| Crystal | Case | Functional | Remark | Formation energy ΔE_f with the Fermi level at the center of the bandgap [eV] | Favoured charge state with the Fermi energy at the middle of the band gap [e] |
|---|---|---|---|---|---|
| zinc-blende Ge0.5Si0.5 | point defect Ca_Ge, chemical potentials referenced to the elemental phases | r2SCAN with HSE06 band edges | not converged with the cell's size; not checked against measurements | 2.84 | -1 |
| monoclinic hafnium(IV) oxide | point defect Cr_i, chemical potentials referenced to the elemental phases | r2SCAN with HSE06 band edges | a lower state may be missing; not checked against measurements | 1.52 | 2 |